DFT results

At the hybrid DFT (HSE06) level, Mg_{Sn} in cassiterite (tin dioxide) (charge 0, spin 1, about C2v symmetry, nucleus: Sn with 6 O at 1.99 to 2.18 Å, 2.18 Å from the atom with the most spin, mean of 2 alike) (remark: the isotropic part lacks core polarization) shows a smallest-magnitude principal value of the ¹¹⁹Sn hyperfine tensor of 50.4 MHz, a ¹¹⁹Sn hyperfine A-tensor eigenvalue with the second-largest absolute value of 53.3 MHz and a largest-magnitude ¹¹⁹Sn A-tensor principal component of 60.9 MHz.